Computed values

Calculations on KMn2HTe2 [P4/mmm] with r²SCAN+rVV10 yield a spin-phonon frequency shift Δω at Γ of 75 1/cm and a lowest Γ-point optical phonon frequency across both magnetic orders of 72 1/cm.
Calculations on LiNiO2 [P21/m] with r²SCAN+U yield a spin-phonon frequency shift Δω at Γ of 45 1/cm and a lowest Γ-point optical phonon frequency across both magnetic orders of 145 1/cm.